Formula, Symmetry, Functional, m_e* [m_0]
CaHF, "F-43m, No. 216", r2SCAN, 3.10
rubidium samarium oxide (Rb5SmO4), "Pmmn, No. 59", r2SCAN+rVV10, 0.47
TlCuPS3, "P2_1/c, No. 14", r2SCAN, 0.66
potassium rhodium uranium selenide (K2Rh2USe6), "C2/m, No. 12", r2SCAN+rVV10, 1.50
KVP2S7, "C2, No. 5", r2SCAN, 9.80
MnH2Cl2, "C2/m, No. 12", r2SCAN+U+rVV10, 1.80
WSe6ICl6, "P-1, No. 2", r2SCAN+U+rVV10, 2.50
cadmium gallium bromide (CdGa2Br6), "C2/c, No. 15", r2SCAN+rVV10, 1.70
CsCdScF6, Imma, r2SCAN, 0.63
cesium thallium cobalt chloride (CsTlCoCl6), "C2, No. 5", r2SCAN+U+rVV10, 2.40
barium silver fluoride (BaAgF4), "I4/mcm, No. 140", r2SCAN, 33.00
CoTi2O2(PO4)2, "P2_1/c, No. 14", r2SCAN+U, 7.30